DFT results

Crystal & Symmetry & System & Functional & Remark & Defect formation energy [eV] \\
\hline
CaGeN & P4/nmm & neutral Ca vacancy, 24-atom cell, from the pure elements & optB88-vdW & doubtful: it includes the strain energy of another functional's geometry & 3.78 \\
ZrTi3V2Si6 & Pm & neutral Zr-on-V antisite (next to 8 Si, 2 Ti and 2 V), 24-atom cell, from the pure elements & r²SCAN+SOC & doubtful: it includes the strain energy of another functional's geometry & 0.37 \\
Sn$_{5}$Si$_{7}$ & Pmm2, no. 25 & neutral Vac$_{Si}$ defect (site 4 of 7), 24-atom cell, Sn-rich & GGA-PBEsol & - & 2.17 \\
Ga$_{4}$BAs$_{4}$Sb & R3m, no. 160 & neutral Vac$_{As}$ defect (site 1 of 4), 40-atom cell, from the pure elements & r²SCAN+D3(BJ) & - & 2.05 \\
CuZnF$_{5}$ & C2/c, no. 15 & neutral Vac$_{Zn}$ defect, 28-atom cell, from the pure elements & WC & not the ground state; doubtful: it includes the strain energy of another functional's geometry & 7.39 \\
TiSn3NbS10 & P3m1 & neutral S-on-Sn antisite (site 1 of 3), 45-atom cell, from the pure elements & rVV10 & - & 2.38 \\
Y$_{2}$Ga$_{3}$Al$_{3}$ & Pmmm, no. 47 & neutral Vac$_{Y}$ defect, 32-atom cell, from the pure elements & GGA-PBEsol & - & 2.85 \\
In$_{3}$Al$_{2}$Sb$_{5}$ & Cm, no. 8 & neutral In$_{Al}$ defect (site 1 of 2), 30-atom cell, from the pure elements & GGA-PBEsol & - & 0.02 \\
BaNbAs & P4/nmm, no. 129 & neutral As$_{Nb}$ defect, 24-atom cell, from the pure elements & GGA-PBEsol & - & 0.43 \\
MnNiSe$_{2}$ & P-3m1, no. 164 & neutral Ar$_{i}$ defect, 36-atom cell, from the pure elements & r²SCAN+rVV10 & doubtful: it includes the strain energy of another functional's geometry & 1.11 \\
orthorhombic ordered In0.25Ga0.25Al0.5P & Pmm2, no. 25 & neutral Al self-interstitial (Al_i), 64-atom host supercell, chemical potentials taken from the elemental phases & MS1 & doubtful: it includes the strain energy of another functional's geometry & 3.14 \\
Sr$_{2}$AlBiO$_{6}$ & P2$_{1}$/c, no. 14 & neutral Vac$_{Bi}$ defect, 40-atom cell, from the pure elements & GGA-PBEsol & doubtful: two programs disagree under PBEsol & 9.17 \\